formula; symmetry; system; method; remark; magnetic moment per atom [μ_B/atom]
Fe2Ni; I4/mmm, No. 139; -; AM05; -; 1.82
C2Ca3Ni7; P63/mmc, No. 194; -; PBE; -; 0.00
Fe2PdPt; P4/mmm, No. 123; -; PBEsol; -; 1.67
AuCl6LiMo; R3, No. 146; -; rev-vdW-DF2; -; 0.22
Co3TlN; Pm-3m; spins ferromagnetic; PBE; -; 0.58
Ba2O9Sr2V2; P63/m, No. 176; -; PBE+U; -; 0.00
F6NiTi; Fm-3m, No. 225; -; r²SCAN; -; 0.25
PdNi; R-3m; -1% biaxial strain in the (0001) plane; WC; -; 0.52
Ca4F14Ni3; P-62m, No. 189; -; PBE+U; -; 0.10
S8VW3; P-6m2, No. 187; -2.25% biaxial strain in the (0001) plane, other dimensions held; LDA; doubtful: the run may have ended in a false, metastable or unconverged electronic or spin state; 0.00
CoInNi; P63/mmc, No. 194; -; revPBE; -; 0.36
Au3Co3Sn2; R3m, No. 160; -; LDA; -; 0.43
Ba3Mn2O8; R-3m, No. 166; +1.5% uniaxial strain along [0001], other dimensions held; PBEsol; -; 0.31
Fe2MnNi6Pd3; Pmm2, No. 25; +2.4% biaxial strain in the (001) plane, other dimensions held; PBEsol; -; 1.21
CoNa2O4Sn; C2/m, No. 12; -; PBEsol; -; 0.38
MoNaO15V5; Cm, No. 8; -; PBE+U; -; 0.09